First-principles data

Crystal; Space group; System; Theory; Remark; Electron band mass [m0]
cubic HfAu3NaTe4; P-43m; +2.4% (001) biaxial strain; PBEsol; -; 0.11
cubic CaRbH3; Pm-3m; +2.4% (001) biaxial strain; TPSS; -; 0.52
PbTi2SiO6; Fm-3m; at 8 GPa; optB86b-vdW; doubtful; 0.62
triclinic C12H18Cd2Cl4N6Se2; P-1; -; PBEsol+D3; doubtful; 3.00
trigonal Sn2CaTe3; P-3m1; -; LDA; -; 0.15
monoclinic IrN2; P21/c; -0.75% (100) biaxial strain; HSE06; -; 1.51
Cs2AgRhF6; Fm-3m; -; LDA+U; -; 0.93
HfZrMo4O16; C2; +0.5% biaxial strain in the (001) plane; PBEsol; -; 1.62
cubic perovskite HfPbO3; -; -; WC; -; 0.27
Hf2S3Se; C2/m; -; rev-vdW-DF2; -; 0.42
rhombohedral Ga6InP3As4; R3m; (0001) plane strained biaxially by +3%, remaining dimensions unchanged; PBEsol; doubtful: the gap is so narrow that the bands may be inverted; 0.03
rhombohedral TiZnCl6; R-3; -; MS-B86bl; -; 1.52
orthorhombic ZnCu2SiS2Se2; Fmm2; at 12 GPa; MS2; -; 0.22
monoclinic C6H8Br2N2Ni; P2/c; -; LDA; -; 1.94
monoclinic HfZnY2O6; C2/m; -; PBEsol; -; 0.57
tetragonal SnCdRb2Te4; I-42m; -; AK13; -; 0.45